Nb2FeBa3O9 (P-3m1)
functional: vdW-DF
magnetic moment: 0.27 μB per atom

Sc3ZnAl2 (P4/mmm), +3% biaxial strain in the (110) plane
functional: HSEsol
remark: without LO-TO splitting
highest zone-center phonon: 282 cm⁻¹

Rh2YCa (P4/mmm)
functional: HSE06
remark: doubtful
density of states within about 0.2 eV of the Fermi level: 0.338 states/eV per atom
mean Fermi velocity: 6.686 10⁵ m/s

RuTaN2 (P321)
functional: r2SCAN
formation energy: -0.36 eV per atom

rock-salt SnAs
functional: HSE06
density of states within about 0.4 eV of the Fermi level: 0.283 states/eV per atom

Ga2In2N3As (P3m1)
functional: HSE06
density of states within about 0.2 eV of the Fermi level: 0.055 states/eV per atom

Hf2S (P63/mmc), +2.4% uniaxial strain along [11-20], other dimensions held
functional: optPBE-vdW
lowest optical phonon at the zone centre (negative if imaginary): 72.52 cm⁻¹

InCuPdHf (F-43m), +4.5% equibiaxial strain in (110), other strain components zero
functional: LDA (VWN)
density of states within about 0.2 eV of the Fermi level: 0.446 states/eV per atom
mean Fermi velocity: 4.946 10⁵ m/s

AuRb3I2 (I4/mmm)
functional: r2SCAN
lowest optical phonon at the zone centre (negative if imaginary): 18.45 cm⁻¹
mean electronic relative permittivity: 2.910
long-wavelength refractive index (mean over directions): 1.706
birefringence (extraordinary less ordinary index): -0.007

Ag3Na2F4Br (Cm)
functional: LDA
formation energy: -1.55 eV per atom

Heusler Ni2MnSb (Fm-3m)
functional: LDA (VWN)
density of states within about 0.2 eV of the Fermi level: 0.586 states/eV per atom
mean Fermi velocity: 4.343 10⁵ m/s
spin polarisation near the Fermi level: -9.81 %
largest spin moment on one atom: 3.470 μB

ilmenite-type SnCaO3
functional: LDA
remark: doubtful: it includes the strain energy of another functional's geometry
formation energy: -2.69 eV per atom

Li2NaRbSe2 (P4mm)
functional: PET-OMat-S (machine-learned potential)
bulk modulus: 19 GPa

Rb2Li2SnO4 (C2/m)
functional: LDA
calculated band gap: 2.55 eV

Cd2GeO4 (C2/m)
functional: SevenNet-l3i5+D3(BJ) (machine-learned potential)
lowest optical phonon at the zone centre (negative if imaginary): 63.52 cm⁻¹

Nb6C2O3N (Cm)
functional: HSE06
volume: 11.6 Å³ per atom